Computed values

At the AM05 level, the (11-20) surface of BaSrMgPd (R3m) (4.6 Å film) shows an average DOS within approximately ±0.2 eV of the Fermi level of 0.412 states/eV per atom.

At the r2SCAN level, a neutral Cu vacancy in Ti2WCu (P4/mmm) (32-atom cell) shows a max. displacement of host atoms of 0.042 Å.

At the r2SCAN+SOC level, the (10-10) surface of TiRuP (P-62m) (5.4 Å film) shows an E$_{vac}$ − E$_F$ of 4.04 eV.

At the HSE06 level, a substitutional Nb impurity at the vanadium site (Nb$_{V}$) in NaCaVO$_4$ (Cmcm) (1 in 4) shows a substitution energy of -0.15 eV.

At the AM05 level, the (110) Sc$_2$RuCo surface (Fm-3m) (6.6 Å film) (remark: doubtful: it includes the strain energy of another functional's geometry) shows a surface energy of 2.24 J/m².

According to HISS, a thin (0001)-oriented layer of Ru$_2$Co$_5$ (about 14 Å thick ({111} on the underlying cubic axes), with Ir for the outermost Ru) (remark: doubtful) has an E$_{vac}$ − E$_F$ of 5.52 eV.

At the r2SCAN level, the neutral Mn vacancy (V$_{Mn}$) in manganese metagermanate (Cmcm) (30-atom cell) (remark: not the ground state) shows a mean outward relaxation of the nearest neighbours around the defect of 0.043 Å and a max. displacement of host atoms of 0.220 Å.

At the PBEsol level, a substitutional Hg impurity at the Ga site (Hg$_{Ga}$) in TiCoPdGa (F-43m) (1 in 8) (remark: doubtful) shows an average DOS within approximately ±0.4 eV of the Fermi level of 0.754 states/eV per atom, a largest atomic spin magnetic moment of 0.881 μ_B and a spin polarization near E$_F$ of -1.68 %.

According to HSE06, the (11-20) CsNiCl3-type rubidium cobalt trichloride surface (10.4 Å film) has an average nearest-neighbor distance of 2.608 Å, a separation of the film's two opposite outermost atomic planes of 10.32 Å and a smallest interatomic separation of 2.386 Å.

At the HSE03+SOC level, the (110) TaRh$_2$Ga surface (P4/mmm) (6.1 Å film) shows an average DOS within approximately ±0.2 eV of the Fermi level of 0.474 states/eV per atom.

According to PBEsol, a neutral Ti vacancy (site 1 of 2) in Ta3NbTi2C6 (P3m1) (48-atom cell) has an average DOS within approximately ±0.4 eV of the Fermi level of 0.290 states/eV per atom.

At the SevenNet-l3i5 (machine-learned potential) level, a substitutional Ni impurity at the Ir site (Ni$_{Ir}$) in iridium diphosphide (P2$_1$/c) (1 in 12) shows a substitution energy of 1.13 eV.

According to HSE06, the (11-20) RuIrPd surface (P3m1) (6.8 Å film) has an E$_{vac}$ − E$_F$ of 4.68 eV.

According to HSE06, the (001) VSnS$_4$ surface (P2$_1$/c) (6.2 Å film) (remark: doubtful: it includes the strain energy of another functional's geometry) has a surface energy of 0.05 J/m².

At the HSEsol level, the (100) surface of Li2BaSiTe4 (I-42m) (7.5 Å film) (remark: doubtful: it includes the strain energy of another functional's geometry) shows a surface energy of 0.32 J/m².

According to r2SCAN+SOC, a substitutional Sc impurity at the Ba site (Sc$_{Ba}$) in Ba$_2$Nb$_5$O$_9$ (P4/mmm) (1 in 4) has an average DOS within approximately ±0.4 eV of the Fermi level of 0.206 states/eV per atom.

At the LDA level, a neutral Co-on-Ti antisite in ScTi2Co3 (P4/mmm) (24-atom cell, from the pure elements) (remark: doubtful: it includes the strain energy of another functional's geometry) shows a defect formation enthalpy ΔH$_f$ of 2.08 eV.

According to HSE06, the (110) surface of Ge4SeTe3 (P2/c) (10.4 Å film) (remark: doubtful: the cells may differ in a second way, such as a distortion that only some of them made, so their differences needn't come from the stated change) has a calculated minimum direct band gap of 1.296 eV.

According to HISS, a substitutional Al impurity at the Zn site (Al$_{Zn}$) (next to 4 Ir and 6 Zn) in SrIr$_5$Zn$_7$ (C2) (1 in 14) has an average DOS within approximately ±0.4 eV of the Fermi level of 0.343 states/eV per atom.

According to HSE06, a thin (100)-oriented layer of TiPdNiAu (about 8 Å thick, with Cd for the outermost Au) has an average DOS within approximately ±0.2 eV of the Fermi level of 0.410 states/eV per atom.

According to HSE06+D3, an ultrathin sheet of ordered MoS$_{0.5}$SeTe$_{0.5}$ (C2/m) (2 layers) has a calculated band gap of 1.64 eV.

According to MS0, the neutral La vacancy (V$_{La}$) in LaNi$_4$Si (Cmmm) (36-atom cell, from the pure elements) (remark: doubtful: it includes the strain energy of another functional's geometry) has a defect formation enthalpy ΔH$_f$ of 4.40 eV.

At the HSE06 level, Sc$_2$Se (P6$_3$/mmc) (remark: doubtful: it includes the strain energy of another functional's geometry) shows a formation energy of -1.11 eV/atom.

According to DSH, a neutral H interstitial in RbNa2H3 (Immm) (30-atom cell) has a calculated largest gap near E$_F$ of 2.845 eV, a calculated E$_{LUMO}$ − E$_{HOMO}$ of 2.276 eV, a total spin magnetic moment of the cell of 1 μ_B and a largest atomic spin magnetic moment of 0.048 μ_B.

At the r2SCAN+SOC level, the (101) ScAgAs$_2$ surface (P4/nmm) (10.7 Å film) shows an average DOS within approximately ±0.2 eV of the Fermi level of 0.322 states/eV per atom.

According to vdW-DF2, the (100) CuAl$_2$AsSe$_2$ surface (I-4m2) (7.9 Å film) has an E$_{vac}$ − E$_{VBM}$ of 4.60 eV.

According to HSE06, a substitutional Ge impurity at the Al site (Ge$_{Al}$) (next to 8 Al and 4 Mg) in MgAl$_2$ (Fddd) (1 in 16) has an average DOS within approximately ±0.4 eV of the Fermi level of 0.366 states/eV per atom.

According to PBEsol, InAl$_2$As$_3$ (Cmc2$_1$) has a formation energy of -0.35 eV/atom.

According to HSE06, a substitutional Mg impurity at the Ti site (Mg$_{Ti}$) (site 2 of 4) in Ti$_7$CuAl$_6$ (P2/m) (1 in 14) (remark: doubtful: it includes the strain energy of another functional's geometry) has a substitution energy of 0.92 eV.

At the r2SCAN level, the (101) RuRh$_4$Al$_5$ surface (P4/mmm) (5.8 Å film) shows an average nearest-neighbor distance of 2.438 Å, a separation of the film's two opposite outermost atomic planes of 5.177 Å and a smallest interatomic separation of 2.419 Å.

According to PBEsol+DMFT, the (001) Ti$_2$ZnO surface (Cmcm) (6.2 Å film) has a long-time d-shell moment in the paramagnet (maximum over sites) of 0.355 μ_B, a max. instantaneous d moment of 1.716 μ_B and a quasiparticle mass renormalisation of 1.333.

According to r2SCAN, the (001) VW surface (Imma) (4.3 Å film) has a surface energy of 3.20 J/m².